DFT results

Formula, System, Method, Remark, "log₁₀ of the reaction probability per gas-surface collision at 300 °C, without blocking by the layer"
reaction Ru(cymene)(chd)* → Ru(cymene)* + chd* on Ru(0001) precovered with 7.5 O per nm², "1.59 nm² cell, chd: 1,3-cyclohexadiene, cymene: p-cymene", harmonic transition-state theory on RPBE//rev-vdW-DF2, "the path may rise further; only an estimate, as no saddle converged; may be too fast, as any rise to the separated fragments isn't counted", -19.1
the reaction Cu(dmap)2* → Cu(CH3N(CH3)CH2CH(CH2)O)(dmap)* + H* on Al-terminated θ-CuAl2(001) precovered with 2.7 C2H5 per nm², "1.83 nm² cell, dmap: 1-dimethylamino-2-propoxide", harmonic transition-state theory on rev-vdW-DF2, "this method missed its lab check on clean surfaces' barriers; the surface itself rearranges; may be too fast, as any rise to the separated fragments isn't counted", 0.0
the reaction CH3OH* → CH3* + OH* on Mo(110) precovered with 2.3 (Cp) per nm², 1.75 nm² cell, harmonic transition-state theory on r²SCAN+rVV10//rev-vdW-DF2, the same calculation in rev-vdW-DF2 missed its lab check on clean surfaces' barriers; any barrier to entering the layer is left out, -3.3
dissociation of adsorbed SiH3Cl into SiH2Cl* and H* on Si-terminated TaSi2(10-12) bearing 7.9 CH3O per nm², periodic surface cell of 1.53 square nanometres, harmonic transition-state theory on r²SCAN+rVV10//rev-vdW-DF2, the same calculation in rev-vdW-DF2 missed its lab check on clean surfaces' barriers; the layer has a lower arrangement that the search missed; the saddle has no imaginary mode on a rigid slab; the surface itself rearranges; the search may have missed a lower arrangement of the layer; may include a further rebuilding of the surface; any barrier to entering the layer is left out; the saddle is mainly another motion than the bond's breaking, -1.1
step HCHO* → HCO* + H* on hfac-precovered Rh(111) (1.3 hfac/nm²), "1.57 nm² cell, hfac: hexafluoroacetylacetonate", harmonic transition-state theory on r²SCAN+rVV10//rev-vdW-DF2, the same calculation in rev-vdW-DF2 missed its lab check on clean surfaces' barriers; any barrier to entering the layer is left out; the slab's lower magnetic state isn't used, 0.0
dissociation of adsorbed AlH(CH3)2 into Al(CH3)2* and H* on Al-terminated Al3Ta(110) bearing 3.6 N(CH3)2 per nm², periodic surface cell of 1.4 square nanometres, harmonic transition-state theory on RPBE//rev-vdW-DF2, -, -13.3
reaction SiH3N(CH3)2* → N(CH3)2* + SiH3* on Si-terminated CoSi2(111) precovered with 3.4 (EtCp) per nm², periodic surface cell of 1.49 square nanometres, harmonic transition-state theory on RPBE//rev-vdW-DF2, "the layer has a lower arrangement that the search missed; may be too fast, as any rise to the separated fragments isn't counted", -32.8
reaction NiCp(NO)* → Ni(cyclo[CCHCHCHCH])(NO)* + H* on Si-terminated NiSi2(111) precovered with 7.8 H per nm², periodic surface cell of 1.15 square nanometres, harmonic transition-state theory on optB88-vdW//rev-vdW-DF2, "the same calculation in rev-vdW-DF2 missed its lab check on clean surfaces' barriers; the surface itself rearranges; the layer rearranges into a higher form than its reference, and a lower one may exist; may be too fast, as any rise to the separated fragments isn't counted", -12.2